Computed values

- ZnGeN2 (010) (Pna21) with a LaAlO3 (100) (Pm-3m) overlayer: r²SCAN+rVV10 work of separation 2.43 J/m², shortest distance across 1.84 Å, interface dipole -1.43 eV
- AlSb (110) (F-43m) with a TiB (001) (Pnma) overlayer, lattice match 2: r²SCAN+rVV10 (remark: this method failed a lab check: work of separation) work of separation 2.54 J/m²